ZrOSe [P213, cubic]; r²SCAN+rVV10; bulk modulus 137 GPa
Ni2Pd6Te [Immm, orthorhombic]; r2SCAN; volume 14.9 Å³ per atom
Co2RhSb3 [P63/mcm, hexagonal]; r²SCAN+rVV10; density 9.35 g/cm³; energy above competing phases 104 meV/atom; cohesive energy 4.22 eV/atom; states at Fermi level 0.47 per eV per atom
MnNbN [P4/nmm, tetragonal]; r2SCAN; shear modulus 122 GPa; Young's modulus 305 GPa
Bi2ZrSnS6 [P21/m, monoclinic]; r²SCAN+rVV10; energy of formation -0.87 eV per atom
RuNb2O6 [Pbcn, orthorhombic]; r²SCAN+U; energy of formation -2.48 eV per atom
ScIn3S6 [P21/m, monoclinic]; r²SCAN+rVV10; density 4.21 g/cm³; energy above competing phases 19 meV/atom; cohesive energy 4.17 eV/atom
Zn2BeO3 [P42/mnm]; r2SCAN; energy of formation -2.02 eV per atom
Ge2Se5 [C2221]; r²SCAN+rVV10; energy of formation -0.23 eV per atom
InI [Cmcm, orthorhombic], start: r²SCAN; G0W0@r²SCAN; least direct gap by G0W0 from r2SCAN 2.00 eV; excess of the least direct gap over the band gap by G0W0 from r2SCAN 0.08 eV
FeSi3P5 [P63/mmc, hexagonal]; r²SCAN+rVV10; density 3.28 g/cm³; energy above competing phases 176 meV/atom; cohesive energy 4.23 eV/atom; states at Fermi level 0.36 per eV per atom
Ag2AlBO4 [Pca21, orthorhombic]; r2SCAN; density 6.04 g/cm³; energy above competing phases 83 meV/atom; cohesive energy 5.21 eV/atom
Ca2MnAl3(101) surface [C2, monoclinic]; r2SCAN; surface energy 1.04 J/m²
Mg3Sb2 [I41/acd, tetragonal]; r²SCANh; net moment 0.00 μB per atom
Ta6IrAu [Pm-3, cubic]; r2SCAN; net moment 0.00 μB per atom
ZnWS4 [I-4, tetragonal]; r²SCAN+rVV10; shear modulus 16 GPa; Young's modulus 38 GPa
Cu2InGaS4 [I-4, tetragonal], light: 638, lifetime: 1, gap: HSE06, bands: semilocal; a photovoltaic cell's simulation (drift-diffusion, with HSE06's gap and AMSET on r²SCAN's bands); cell efficiency under the laser at 638 nm 51.5 %; open-circuit voltage under the laser at 638 nm 1.24 V; short-circuit current per watt under the laser at 638 nm 494 mA/W; fill factor under the laser at 638 nm 84 %
2H-WS2(0001) surface [P63/mmc, hexagonal]; r²SCAN+rVV10; surface energy 0.19 J/m²
YRhCdSi [Cmcm, orthorhombic], ISPIN = 1; r2SCAN; volume 19.8 Å³ per atom
Mg5VO6 [C2/m, monoclinic]; r2SCAN; largest atomic moment 2.21 μB; magnetisation 0.00 T; lead of parallel spins over the best other order -5 meV per magnetic atom
CaBi2SiO6 [P21/c]; r2SCAN; computed least direct gap 3.54 eV
Zr3N4 [C2/m, monoclinic]; r2SCAN; energy of formation -1.79 eV per atom
TcMn4OsZn2C [Pmmm, orthorhombic]; r2SCAN; gain of a spin spiral over the lowest collinear order 0.0 meV per magnetic atom; twist of the spin spiral 0 ° per nm; angle from collinear of the spiral's nearest spins that turn 0.00 °; share of a twist's cost that competing couplings take away 25 %
Y2MnTe4 [R-3m, rhombohedral]; r²SCAN+rVV10; density 5.57 g/cm³; cohesive energy 4.44 eV/atom
ZrNb2O5 [P21/c, monoclinic]; r2SCAN; density 6.55 g/cm³; energy above competing phases 31 meV/atom; cohesive energy 7.09 eV/atom; states at Fermi level 0.12 per eV per atom
FePO4 [C2221]; r2SCAN; shear modulus 16 GPa; Young's modulus 31 GPa
WO3 [P-421c, tetragonal]; HSE06; computed band gap 2.86 eV [observed: WO3 (P21/c): band gap = 2.7 eV (indirect)]
AlBO3 [Cc, monoclinic]; r2SCAN; net moment 0.00 μB per atom
Fe3IrO6(10-11) surface [R-3, rhombohedral]; r2SCAN (remark: may be polar); surface energy 1.38 J/m²
LaMn2GeSi [I4mm, tetragonal]; r2SCAN; volume 19.1 Å³ per atom
La2NiHfO6 [P21/c, monoclinic]; r²SCAN+U+rVV10; computed band gap 3.82 eV
TaCrC [P4/nmm]; r2SCAN; density 11.23 g/cm³; energy above competing phases 27 meV/atom; cohesive energy 6.78 eV/atom; states at Fermi level 0.22 per eV per atom